Computed values

r2SCAN meta-GGA predicts that HfCuAs2 (space group P4/nmm) has a states at Fermi level with spin-orbit coupling of 0.36 per eV per atom.
r2SCAN meta-GGA predicts that Ta5Pt (space group C2/m) has an elastic constant (C11) of 322 GPa, an elastic constant (C12) of 184 GPa, an elastic constant (C13) of 161 GPa, an elastic constant (C22) of 309 GPa, an elastic constant (C23) of 185 GPa and an elastic constant (C33) of 345 GPa.
r2SCAN meta-GGA gives SrLa4ON4 (space group No. 87) a mean electron mass of 0.50 m_e.
r2SCAN meta-GGA predicts that Ti8Ir7Al15 (space group Imm2) has a nearest neighbours (Ir–Al) of 2.49 Å, a nearest neighbours (Ti–Ir) of 2.55 Å and a nearest neighbours (Ti–Al) of 2.57 Å.
r2SCAN meta-GGA gives K3VO2S2 (space group P21/c) a gap slope with pressure of 8.8 meV/GPa, a calculated gap slope with log volume of -0.19 eV, a calculated least direct gap slope with log volume of -0.19 eV and a hydrostatic bulk modulus of 21.7 GPa.
r2SCAN meta-GGA predicts that silver zinc phosphate (AgZnPO4) (space group No. 4) has a distance to the next valence band of 0.00 eV.
r2SCAN meta-GGA predicts that MnNi4Al3 (space group No. 166) has an electrons per atom (filled shells, Mn 3d) of 5.6, a band centre from the Fermi level (filled shells, Mn 3d) of -3.01 eV, an electrons per atom (filled shells, Ni 3d) of 8.9, a band centre from the Fermi level (filled shells, Ni 3d) of -2.41 eV, an electrons per atom (filled shells, Al 3p) of 2.5 and a band centre from the Fermi level (filled shells, Al 3p) of -4.32 eV.
r2SCAN meta-GGA gives LaRhAsN (space group No. 129) a unscreened plasma energy of free electrons of 2.23 eV, a least unscreened plasma energy over polarisations of 1.92 eV, a lowest plasmon of 15.23 eV, a sunlight absorbed by an opaque piece of 63 %, a daylight through a 10 nm film of 46 % and a width of hyperbolic range of 0.00 eV.
r2SCAN meta-GGA predicts that NbV2Al2 (space group C2/m) has a resistivity times mean free path along worst axis of 31.7 ×10⁻¹⁶ Ω m².
r2SCAN meta-GGA predicts that Ag3In(PO4)2 (space group No. 12) has an electron density of states mass of 0.44 m_e, an effective density of conduction states at 300 K of 7.4e+18 per cm³, a distance to the next conduction band of 2.55 eV, a hole mass of 3.9 m_e, a hole density of states mass of 6.1 m_e and an effective density of valence states at 300 K of 3.8e+20 per cm³.
r2SCAN+rVV10 predicts that platinum hexafluoride (PtF6) (space group No. 62) has a site moments (Pt) of 0.65 μB.
r2SCAN meta-GGA predicts that Hf2NbCo (space group No. 123) has a reflectance (450 nm) of 51 %, a reflectance (550 nm) of 56 %, a reflectance (633 nm) of 60 % and a reflectance (650 nm) of 59 %.
r2SCAN shifted to the HSE06 gap predicts that BaPd2S4 (space group No. 11) has a calculated onset above band gap of 0.28 eV, an onset of direct absorption at 10 per μm of 2.37 eV, a direct absorption at 589 nm of 1.7 per μm and an efficiency of an ideal solar cell 0.5 μm thick by direct absorption of 18.3 %.
r2SCAN meta-GGA gives La8IrIn3 (space group No. 186) an electrons per atom (filled shells, In 5s) of 1.2, a band centre from the Fermi level (filled shells, In 5s) of -5.38 eV, an electrons per atom (filled shells, In 5p) of 2.2 and a band centre from the Fermi level (filled shells, In 5p) of -1.36 eV.
r2SCAN meta-GGA gives LaMgAuSi2 (space group No. 119) a states at the Fermi level of 0.28 per eV per atom.
r2SCAN+rVV10 predicts that MnPt2Te6 (space group C2/m) has a shear modulus of 14.9 GPa, a Young's modulus of 39.4 GPa, a Poisson ratio of 0.32, a density of 8.23 g/cm³, a hydrostatic bulk modulus of 32.9 GPa and a universal anisotropy index of 3.4.
r2SCAN meta-GGA gives K3GdNb2O8 (space group No. 164) a hole mass (in the ab plane) of 4.6 m_e and a hole mass (along c) of 6.9 m_e.
r2SCAN meta-GGA predicts that Ti2AsN (space group No. 160) has a plasma frequency of 2.37 eV, a rms Fermi velocity of 4.19 ×10⁵ m/s, a resistivity times mean free path of 39.0 ×10⁻¹⁶ Ω m², a lowest plasma frequency of 2.14 eV, a highest plasma frequency of 2.48 eV and a resistivity times mean free path along best axis of 36.7 ×10⁻¹⁶ Ω m².
r2SCAN meta-GGA predicts that Ni3PtSi4 (space group No. 25) has a reflectance (450 nm) of 48 %, a reflectance (550 nm) of 50 %, a reflectance (633 nm) of 53 % and a reflectance (650 nm) of 53 %.
r2SCAN meta-GGA gives La2PdSi3 (space group Fmmm) a permittivity at 633 nm (ε1) of 4.5 and a permittivity at 633 nm (ε2) of 18.
HSE06 hybrid DFT predicts that KBaAu3H6 (space group No. 146) has a calculated band gap of 3.18 eV.
r2SCAN+U gives Cs4Ag3NpBr12 (space group No. 229) a band centre from the Fermi level (filled shells, Np 5f) of -2.10 eV, an electrons per atom (filled shells, Br 4p) of 5.5 and a band centre from the Fermi level (filled shells, Br 4p) of -2.35 eV.
r2SCAN meta-GGA gives Ir5Pt (space group No. 123) an interband ε2 (0.5 eV) of 193, an interband ε2 (0.75 eV) of 99, an interband ε2 (1 eV) of 58, an interband ε2 (1.25 eV) of 43, an interband ε2 (1.5 eV) of 37 and an interband ε2 (2 eV) of 32.
r2SCAN+rVV10 predicts that SrSe (space group R3m) has a mean Bader charge (Sr) of 1.50 e and a mean Bader charge (Se) of -1.50 e.
r2SCAN+U predicts that ScZrV2O6 (space group P1) has an elastic constant (C44) of 94.0 GPa, an elastic constant (C55) of 89.4 GPa, an elastic constant (C66) of 73.1 GPa, an elastic constant (C14) of -5.4 GPa, an elastic constant (C15) of 0.1 GPa and an elastic constant (C16) of -3.4 GPa.
r2SCAN meta-GGA gives SrIrAs2 (space group No. 63) a mean interband ε2 from 800 to 2500 nm of 23.
r2SCAN+rVV10 predicts that Y3AsTe2 (space group No. 71) has an elastic constant (C11) of 121 GPa, an elastic constant (C12) of 20.8 GPa, an elastic constant (C13) of 64.9 GPa, an elastic constant (C22) of 180 GPa, an elastic constant (C23) of 26.8 GPa and an elastic constant (C33) of 112 GPa.
r2SCAN meta-GGA predicts that TlCu4S3 (space group P4/mmm) has an interband ε2 (0.5 eV) of 2.6, an interband ε2 (0.75 eV) of 2.5, an interband ε2 (1 eV) of 3.5, an interband ε2 (1.25 eV) of 2.8, an interband ε2 (1.5 eV) of 4.3 and an interband ε2 (2 eV) of 3.2.
r2SCAN meta-GGA predicts that Ca3Pt7B2 (space group R-3m) has an interband ε2 (3 eV) of 9.9 and an interband ε2 (5 eV) of 5.7.
r2SCAN+U+rVV10 gives Sr2MnSnCl8 (space group No. 10) a mean electron mass of 1.50 m_e.
r2SCAN+U gives CsFeInF6 (space group C2) a mean spins with what they induce (Fe) of 4 μB.
r2SCAN meta-GGA gives TiCu4ZnAl2 (space group No. 141) an electrons per atom (filled shells, Al 3p) of 3.0 and a band centre from the Fermi level (filled shells, Al 3p) of -3.72 eV.